Simulation summary

Calculations on a polar o-phase (Pca21) HfO<sub>2</sub> (101) film with 8 layers of metal ions and vacuum on both sides (polarization along c, per 36 Å² cell: 3 H<sub>2</sub>O on each side, 1 H⁺ removed from the positive side and added to the negative side) with r2SCAN on r2SCAN+rVV10 geometries (remark: not checked against measurements; some molecules are loosely bound and turn easily; sensitive to the arrangement of H) yield a vacuum level offset ΔE<sub>vac</sub> (positive polar face minus negative polar face) of 0.99 eV.
Calculations on a polar o-phase (Pca21) ZrO<sub>2</sub> (101) film with 8 layers of metal ions and vacuum on both sides (polar axis along c, 3 HF adsorbed on each surface per 37 Å² cell) with r2SCAN on r2SCAN+rVV10 geometries (remark: not checked against measurements; it may have no barrier to the lower form; sensitive to the arrangement of H; only metastable) yield a vacuum level offset ΔE<sub>vac</sub> (positive polar face minus negative polar face) of -2.21 eV.